{"compound": "surface reaction Ir(acac)(CO)2* → Ir(CH3C(O)CC(CH3)O)(CO)2* + H* on the Ir(211) surface carrying 7.7 preadsorbed NH per square nanometre", "system": "1.82 nm² cell, acac: acetylacetonate", "method": "rev-vdW-DF2", "remark": "this method missed its lab check on clean surfaces' barriers; the barrier may be far too high, as the path may not begin at the reactant's lowest pose", "energy of the transition state relative to the gas-phase reactant [eV]": -1.46, "energy of the transition state less that on the clean surface, both relative to the gas [eV]": 1.86}
{"compound": "N on O's site near the interface of amorphous HfO2 on amorphous InGa3Zn2O8", "system": "2.3 Å into the amorphous InGa3Zn2O8 from interface 1", "method": "TASK", "remark": "one site in one model; includes a wider rearrangement of the stack; the same calculation in HSE06 missed its lab check", "transition level above valence band of amorphous InGa3Zn2O8 (+1/0) [eV]": 1.17, "transition level above valence band of amorphous InGa3Zn2O8 (0/-1) [eV]": 1.33}
{"compound": "bare, distorted (100) surface of cubic TaN", "system": "C atom (bonded to 3 H and N; one of 6 alike) of intact adsorbed ZrCp(NMe2)3, coverage 0.65 per nm²", "method": "r2SCAN+rVV10", "remark": "the thin slab distorts; the surface is metastable, as it has a lower form", "shortest bond length C-H [Å]": 1.09, "longest bond length C-H [Å]": 1.10, "bond length C-N [Å]": 1.47, "height above the adsorbate-free surface's top heavy atom [Å]": 2.2}
{"compound": "gaseous AlMe3(CO)", "system": "name: carbonyltrimethylaluminium", "method": "binary-encounter-Bethe (BEB) theory on Hartree-Fock orbitals with an ωB97M-V threshold", "remark": "this method missed its lab check", "peak total electron-impact ionization cross section [Å²]": 15.0}
{"compound": "native O atom near the interface of SiO2 on Si(110)", "system": "0.7 Å into the amorphous SiO2 from interface 1, total charge +1, reaction: H in a bond of the channel → H on the interface's O", "method": "HSE06 + transition-state theory with a kT/h prefactor", "remark": "one path at one site in one model; the reactants have a lower arrangement; not checked against measurements", "log10 of the zero-point-corrected forward rate per second (at 125 °C)": -3.3, "log10 of the zero-point-corrected forward rate per second (at 400 °C)": 3.6}
{"compound": "N on O's site near the interface of amorphous HfO2 on amorphous InGaZn4O7", "system": "5.5 Å into the amorphous HfO2 from interface 2, at a site bonded to 4 Hf", "method": "DFT-r2SCAN", "remark": "one site in one model; includes a wider rearrangement of the stack; not converged with the cell's size; the same calculation in HSE06 missed its lab check", "effective correlation energy U (charge +4) [eV]": 0.07, "effective correlation energy U (charge +3) [eV]": 0.00, "effective correlation energy U (charge +2) [eV]": 0.14, "effective correlation energy U (charge +1) [eV]": 0.03, "effective correlation energy U (charge 0) [eV]": -0.84}
{"compound": "pristine Ru(0001)", "system": "band of the C-C stretch of CH bonded to two C and Ru (mixed with the skeletal bend at Ru bonded to two C and 9 Ru; the 4th highest in wavenumber of 5 such; one mode per cell) at the reacting site after the step RuCp2 → Ru(C5H5)* + C5H5*, 1.0 nm² cell", "method": "r2SCAN+rVV10", "remark": "the product may have lower forms", "mean length of the stretching bonds [Å]": 1.461, "Cartesian force constant between the bond's two atoms (along the bond) [eV/Å²]": 22.2, "share of the named motion in the band [%]": 59}
{"compound": "gaseous CH2=CF", "system": "name: 1-fluorovinyl radical", "method": "binary-encounter-Bethe (BEB) theory on G0W0 levels//ωB97X-D3(BJ)", "remark": "not checked against measurements", "total electron-impact ionization cross section at 100 eV [Å²]": 5.50, "total electron-impact ionization cross section at 200 eV [Å²]": 4.64, "total electron-impact ionization cross section at 500 eV [Å²]": 2.86, "total electron-impact ionization cross section at 1000 eV [Å²]": 1.77}
{"compound": "non-crystalline In-Zn oxide of metal composition In:Zn = 1:1", "system": "O atom (neighbours Zn at 1.93 Å (which has 4 O), Zn at 2.05 Å (5 O), Zn at 2.05 Å (6 O), In at 2.12 Å (6 O)), defect-free, quenched sample 6, 1 eV broadening, energy scale calibrated to ZnO's measured peak", "method": "r2SCAN with half a core hole", "remark": "not checked against measurements; a learned potential made the glass", "peak cross-section of the O K-edge absorption (1st of 2 peaks) [Mb]": 1.25, "peak cross-section of the O K-edge absorption (2nd of 2 peaks) [Mb]": 0.98}
{"compound": "gas-phase abstraction Sc(Me-amd)3 + H → Sc(CH3NC(CH3)NCH2)(Me-amd)2 + H2", "system": "Me-amd: N,N'-dimethylacetamidinate", "method": "PBE0-D3(BJ)//ωB97X-D3(BJ)", "remark": "the same calculation in ωB97M-V missed its lab check on activation energies", "activation enthalpy at 298 K (from separated reactants, doublet path) [kJ/mol]": -10.1}
{"compound": "cubic CaF2 (calcium difluoride)", "space_group": "Fm-3m", "system": "vacancy-sodium pair (V_F–Na_Ca), charge 0", "method": "DFT-r2SCAN", "remark": "such values missed their lab check, which had only other elements", "initial-state F 1s binding-energy shift from the perfect crystal (mean over 3 atoms 2.1 Å from the defect's centre) [eV]": -0.25, "initial-state F 1s binding-energy shift from the perfect crystal (mean over 3 atoms 3.0 Å from the defect's centre) [eV]": -0.45, "initial-state Ca 2p binding-energy shift from the perfect crystal (mean over 3 atoms 3.2 Å from the defect's centre) [eV]": 0.00, "initial-state F 1s binding-energy shift from the perfect crystal (mean over 3 atoms 3.4 Å from the defect's centre) [eV]": 0.27, "initial-state F 1s binding-energy shift from the perfect crystal (one atom 3.6 Å from the defect's centre) [eV]": -0.47, "initial-state Ca 2p binding-energy shift from the perfect crystal (mean over 2 atoms 4.8 Å from the defect's centre) [eV]": -0.18}
{"compound": "m-hafnium(IV) oxide", "system": "copper-sulfur pair (Cu_i–S_O), charge +2, spin 1/2, on the O site with 3 Hf at a mean 2.08 Å, about C1 symmetry, nucleus: O with 1 Cu at 1.95 Å and 3 Hf at 2.14 to 2.18 Å, 1.95 Å from the atom with the most spin", "method": "DFT-HSE06", "isotropic ¹⁷O hyperfine coupling a [MHz]": -30.6, "axial ¹⁷O hyperfine coupling b (A∥ = a + 2b) [MHz]": -15.6, "quadrupole coupling eQVzz/h of ¹⁷O [MHz]": -3.14, "field-gradient asymmetry η": 0.49, "net spin on the atom (in its Voronoi cell) [electrons]": 0.085, "net s spin on the atom (in its PAW sphere) [electrons]": 0.004}
{"compound": "amorphous phase of In-Ga-Zn-O with 10:1:1 cation stoichiometry", "system": "In atom (bonded to 5 O; 3.13 Å from the defect) at interstitial H (charge -1; as a hydroxyl; nearest metals In at 2.6 Å, In at 2.6 Å, In at 2.7 Å, In at 2.8 Å and In at 3.1 Å)", "method": "DFT-r2SCAN", "remark": "such values missed their lab check, which had only other elements; a learned potential made the glass; it may ionize in a larger cell; metals trap two of the electrons, and in HSE06 such forms are almost never as stable as charge +1", "quadrupole coupling C_Q of ¹¹⁵In [MHz]": -232, "field-gradient asymmetry η": 0.70}
{"compound": "alpha-aluminum(III) oxide", "system": "hydrogen-gallium pair (H_i–Ga_Al), charge 0, spin 1/2, about C3 symmetry, nucleus: O with 4 Al at 1.87 to 1.99 Å and 1 H at 2.02 Å, 2.02 Å from the atom with the most spin, mean of 3 alike", "method": "r2SCAN on HSE06 geometries", "remark": "this charge is never the stable one; in a test radical the isotropic part was over 25% off the all-electron value", "isotropic ¹⁷O hyperfine coupling a [MHz]": -39.0, "axial ¹⁷O hyperfine coupling b (A∥ = a + 2b) [MHz]": -9.57}
{"compound": "MgZnO2 in space group Pmc2₁ with 3.12% Ce substitution on the Mg sublattice, 6.6×10²⁰ cm⁻³", "system": "ordered alloy, periodic array of neutral dopants, at the undoped r2SCAN lattice, no spin-orbit coupling", "method": "DFT-r2SCAN", "remark": "not checked against measurements", "mean energy of the lowest majority-spin Ce f level in the conduction band (above the valence band edge) [eV]": 3.18, "bottom of the lowest majority-spin Ce f level in the conduction band (above the valence band edge) [eV]": 3.18, "top of the lowest majority-spin Ce f level in the conduction band (above the valence band edge) [eV]": 3.18, "filling of the lowest majority-spin Ce f level in the conduction band [%]": 100, "share on Ce of the lowest majority-spin Ce f level in the conduction band [%]": 98}
{"compound": "otherwise H-covered Si(111)", "system": "band of the wag of SiH2 bonded to Cl and Si (one mode per cell) at the reacting site after the step SiH2Cl2(g) → SiH2Cl* + Cl* (at two neighbouring top atoms (bare Si and bare Si)), 1.2 nm² cell", "method": "rev-vdW-DF2", "remark": "the product may have lower forms", "harmonic wavenumber [cm-1]": 776}
{"compound": "MgZnO2 (Pmc21) with 12.5% of the Zn sites occupied by Mo (2.6×10²¹ cm⁻³)", "system": "ordered alloy, periodic array of neutral dopants, at the undoped r2SCAN lattice, third-lowest competing form, site symmetry m", "method": "DFT-r2SCAN", "remark": "not checked against measurements", "energy relative to the preferred form with site symmetry m [eV]": 0.14, "mean nearest-neighbor distance of Mo [Å]": 2.127, "shortest nearest-neighbor distance of Mo [Å]": 2.019, "longest nearest-neighbor distance of Mo [Å]": 2.214, "displacement of Mo from the lattice site [Å]": 0.30, "magnetic moment per dopant [μB]": 3.9}
{"compound": "amorphous In-Ga-Zn oxide (In:Ga:Zn = 1:4:1)", "system": "Ga atom (neighbours O at 1.84, 1.86 and 1.89 Å; H at 1.59 Å; nearest metal Ga at 3.06 Å; 1.59 Å from the defect) at an O vacancy holding one H (charge -1; as H on metal; the missing O was bonded to 1 In and 3 Ga; nearest metals Ga at 1.8 Å, Ga at 2.0 Å, In at 2.5 Å, Ga at 2.5 Å and Ga at 3.1 Å)", "method": "DFT-r2SCAN", "remark": "not checked against measurements; a learned potential made the glass; metals trap two of the electrons, and in HSE06 such forms are almost never as stable as charge +1; without the cell's charged background, about 0.2 eV higher per unit of positive charge; with the core hole its sign may differ", "initial-state Ga 1s binding-energy shift (relative to its element's mean in the defect-free film) [eV]": 0.10, "initial-state Ga 1s binding-energy shift (relative to the same atom without the defect) [eV]": -0.27}
{"compound": "Hf(NH)I3* → HfI3* + NH* on Hf/N-terminated HfN(100)", "method": "optB88-vdW//rev-vdW-DF2", "remark": "the same calculation in rev-vdW-DF2 missed its lab check; no saddle was found on the path", "energy of the proposed path's top above the adsorbed reactant [eV]": 2.44}
{"compound": "TiN(001)/amorphous Ta2O5/TiN(001) with an excess of 5.2 O atoms nm⁻²", "system": "Ti atom (bonded to 3 O at 1.82 to 2.17 Å and 2 N at 2.09 to 2.21 Å; bonded to the added O; 1.0 Å outside the electrode's outer plane) at interstitial O (1.8 Å into the amorphous Ta2O5 from the electrode's outer plane) in a stack", "method": "PBEsol ΔSCF on r2SCAN geometries", "remark": "atoms' shifts narrowly missed their lab check; one small model of the interface; includes a wider rearrangement of the stack", "core-level Ti 2p3/2 binding energy (from the Fermi level, calibrated to one measured line) [eV]": 456.75, "core-level Ti 2p binding-energy shift (relative to the mean line inside the electrode without the defect) [eV]": 1.25, "initial-state part of the Ti 2p shift (relative to the mean line inside the electrode without the defect) [eV]": 1.31, "final-state (screening) part of the Ti 2p shift (relative to the mean line inside the electrode without the defect) [eV]": -0.06}
{"compound": "ZnO (zinc monoxide)", "system": "gold on the zinc site, charge +1, Au relaxed off the site, no free-carrier scattering, 1e20 defects/cm³", "method": "r2SCAN + T-matrix and Boltzmann transport", "remark": "this method missed its lab check on dopants that give free carriers; the defect's scattering is probably a little low; the longest shear waves are probably too slow; sensitive to a small gap between the defect's levels", "mean phonon-defect scattering rate from the force-constant change alone (0.5 THz) [ns⁻¹]": 0.027, "mean phonon-defect scattering rate from the force-constant change alone (1 THz) [ns⁻¹]": 0.37}
{"compound": "amorphous In-Zn oxide (In:Zn = 5:1)", "system": "In atom (bonded to 5 O at 2.02 to 2.23 Å), defect-free, quenched sample 6", "method": "r2SCAN with semicore states", "remark": "such values missed their lab check, which had only other elements; a learned potential made the glass", "quadrupole coupling C_Q of ¹¹⁵In [MHz]": 174}
{"compound": "β-ZrF4(100) with one added ZrF4 unit", "system": "ligand transfer F* + SiCl4 → Cl* + SiFCl3, which hands Cl to the added Zr atom (originally bonded to 6 F; already with 2 Cl in place of as many F), 1.54 nm² cell", "method": "HSE06-D3(BJ)//r2SCAN+rVV10", "remark": "r2SCAN+rVV10 missed its lab check on barriers", "activation barrier (from the adsorbed state) [eV]": 0.79, "transition-state energy (relative to the separated reactants) [eV]": 0.21, "reverse barrier (from the adsorbed products) [eV]": 0.35}
{"compound": "the reaction CHCC* → CCC* + H* on Co/Si-terminated CoSi2(110)", "method": "harmonic transition-state theory on r2SCAN+rVV10//rev-vdW-DF2", "remark": "the same calculation in rev-vdW-DF2 missed its lab check on barriers", "log10 of the forward rate constant in s⁻¹ (200 °C)": -1.3, "log10 of the forward rate constant in s⁻¹ (300 °C)": 1.3, "log10 of the forward rate constant in s⁻¹ (400 °C)": 3.2, "log10 of the backward rate constant in s⁻¹ (300 °C, per site at unit coverages)": 7.5}
{"compound": "CH2CCHNCH2* → CH2CCHNCH* + H* on θ-CuAl2(101) (Al/Cu-terminated)", "method": "r2SCAN+rVV10//rev-vdW-DF2", "remark": "not checked against measurements", "reaction energy (each species adsorbed separately) [eV]": 0.21}
{"compound": "3C-carborundum", "system": "silver on the silicon site, 3C polytype, charge -1, spin 1, about C3v symmetry, nucleus: C with 4 Si at 1.87 to 1.89 Å, 2.91 Å from the atom with the most spin, mean of 3 alike", "method": "DD-PBE0 on HSE06 geometries", "isotropic ¹³C hyperfine coupling a [MHz]": 3.38, "axial ¹³C hyperfine coupling b (A∥ = a + 2b) [MHz]": 1.28, "net spin on the atom (in its Voronoi cell) [electrons]": 0.021}
{"compound": "β-trisilicon tetranitride", "system": "magnesium-aluminum pair (Mg_Si–Al_Si), in its lowest form at each charge", "method": "DD-r2SCAN", "remark": "the pair may not be bound; not checked against measurements", "relaxation volume (charge -2, Fermi level at the valence band top) [Å³]": 14.5, "relaxation volume (charge -2, Fermi level at the conduction band bottom) [Å³]": 10.0}
{"compound": "F on O's site in amorphous In-Ga oxide (In:Ga = 1:2)", "system": "at an O site originally bonded to Ga at 1.82 Å, In at 2.10 Å, In at 2.21 Å", "method": "DFT-HSE06", "remark": "a learned potential made the glass; not checked against measurements; one site in one model", "Fermi level, counted upwards from the conduction band minimum, at which the ion takes two electrons and parts into a neutral O vacancy and a distant ion (charge +1) [eV]": 0.42}
{"compound": "diffusion of phosphorus atoms through the body-centred cubic molybdenum lattice", "method": "DFT-PBEsol", "remark": "the same calculation in r2SCAN missed its lab check", "migration barrier of the pair of substitutional P and a vacancy on Mo sites [eV]": 1.21, "migration barrier of the P interstitial or interstitialcy [eV]": 0.30}
{"compound": "short-circuited RuAl(001)/wz-Ga0.67Sc0.33N(0001)/RuAl(001) heterostructure with each electrode terminated by its Ru plane", "system": "8 cation planes thick, ordered alloy with zigzag chains of the rarer cation, CsCl-type RuAl strained to fit the film, single domain", "method": "PBEsol on r2SCAN+rVV10 geometries", "remark": "the same calculation in HSE06 missed its lab check; an interface reacted", "electron barrier (interface that the polarization points away from) [eV]": 1.47, "electron barrier (interface that the polarization points toward) [eV]": 0.95, "hole barrier (interface that the polarization points away from) [eV]": 1.56, "hole barrier (interface that the polarization points toward) [eV]": 2.08}
{"compound": "gas-phase ion-pair formation e⁻ + PH(NEt2)2 → PH(NEt2)⁻ + NEt2⁺ (rearranged) + e⁻", "method": "PBE0-D3(BJ)//ωB97X-D3(BJ)", "remark": "not checked against measurements", "thermochemical threshold energy at 0 K [eV]": 7.17}
{"compound": "interstitial O near the Al2O3–GaAs(001) interface (Ga-terminated GaAs)", "system": "1.4 Å into the amorphous Al2O3 from interface 2, the lower cation-terminated (001) face of GaAs against Al2O3, bonded to 1 Al + 1 O at charge 0, bonded to 1 Al + 1 Ga at charge -2", "method": "HISS", "remark": "one site in one model; one charge is only metastable; the same calculation in HSE06 missed its lab check", "transition level above valence band of GaAs (0/-2) [eV]": -0.18}